DFT results

## In₃ScO₆ (R3), neutral In vacancy (VIn) (site 1 of 3), 30-atom supercell, elemental reference states
RPBE results
remark: doubtful: it includes the strain energy of another functional's geometry
formation enthalpy: 7.89 eV

## Nb6AlIn (Pm-3), neutral Nb-on-In antisite, 32-atom cell, from the pure elements
DFT (PBEsol) results
formation enthalpy: -0.20 eV